Simulation summary

## AgGeInSe4 in I-4
HSE06 hybrid DFT results
lattice constant a: 5.856 Å
lattice parameter c: 11.01 Å
ρ_calc: 5.377 g/cc
avg. NN distance rNN: 2.451 Å

## Cd6MgS6Se2Zn in Fmm2, +1.2% biaxial strain in the (010) plane
DFT (PBEsol) results
volume: 24.7 Å³/atom

## GaTiZn in P63/mmc
r2SCAN meta-GGA results
E_f: -0.39 eV atom⁻¹

## PPbPt5 in P4/mmm, +2.4% biaxial strain in the (110) plane
DFT (PBEsol) results
DOS within ~0.2 eV of EF: 0.391 states/eV per atom
E_strained − E_unstrained: 20.78 meV/atom
average in-plane stress (tensile positive): 8.178 GPa